Compound  Space group  Method  Volume [Å³/atom]
tin technetium oxide Sn₂TcO₆  Pbcn, orthorhombic  r²SCAN  12
Fe1 Mg1 Ni1 Se4 Sn1  Pmmn, orthorhombic  r2SCAN+rVV10  22
yttrium platinum oxide Y₂PtO₅  Pnma, orthorhombic  r²SCAN  14
copper beryllium silicide Cu₂₀Be₆Si  Fm3̄m, cubic  r²SCAN  11
bismuth copper nickel oxide BiCuNi₂O₆  P1̄, triclinic  r2SCAN+U+rVV10  10
zinc manganese tin oxide Zn₂MnSnO₆  C2, monoclinic  r2SCAN+U+rVV10  11
silver gold indium telluride AgAuIn₂Te₄  P4̄2m, tetragonal  r2SCAN+rVV10  34
Pt1 Sb2 Si1  P2₁/c, monoclinic  r2SCAN+rVV10  23
Ba3 O4  Cmcm, orthorhombic  r²SCAN  20
Co-Ir-Be compound CoIr₂Be  P4/mmm, tetragonal  r²SCAN  12
calcium titanium vanadium nitride Ca₃Ti₂VN₆  P3̄m1, trigonal  r²SCAN  11
MnCoGe2  P21/m  r²SCAN  15